First-principles data

- CCHCCHC* dissociation into CHCCHC* and C* on Ru(10-11): RPBE//rev-vdW-DF2 activation barrier relative to the adsorbed reactant 0.55 eV